First-principles data

hexagonal KSrSb (space group P63/mmc, hexagonal); MACE-MPA-0 (machine-learned potential); lowest optical phonon at the zone centre (negative if imaginary): 59.79 cm⁻¹